Computed values

1. amorphous SiO2 with 4.1 OH per nm², reaction O-H* + Hf(NMe2)4 → O-Hf(NMe2)3* + HNMe2 (Hf(NMe2)4 = tetrakis(dimethylamido)hafnium) at a full inhibitor layer of methanesulfonic acid (bound by MeSO3H + OH* → CH3SO3* + H2O; 3.4 per nm²), less one molecule per cell,, 1.45 nm² cell, gas at 10 Pa: transition-state theory on ωB97M-V//r2SCAN+rVV10 (remark: not checked against measurements; one patch of a glass that a learned potential made; the slab has a lower form; with estimated vibrations) log10 of the rate coefficient for desorption of the gaseous product in s⁻¹ at 250 °C 12.8